Calculations on tetragonal CuGaAlO₄ (space group No. 91) with r2SCAN+U yield a ΔE_hull of 10 meV atom⁻¹ and a volumetric mass density of 5.46 g/cm3. With r2SCAN+U, we obtain for BiFe2InO6 (space group R3) a rate of change of the band gap with pressure of 8.6 meV/GPa, a calculated slope of E_g versus the natural logarithm of volume of -1.31 eV, a calculated volume deformation potential of the minimum direct band gap of -1.31 eV, a volume dependence of the magnetic moment, ∂ln m/∂ln V of 0.15 and a bulk modulus of 152 GPa.